1. Mo3Te2Se2S2 (P3m1): HSE06+SOC S_undoped(300 K) with DOS scattering -41 μV/K, S_undoped(600 K) with DOS scattering -69 μV/K, S_undoped(900 K) with DOS scattering -72 μV/K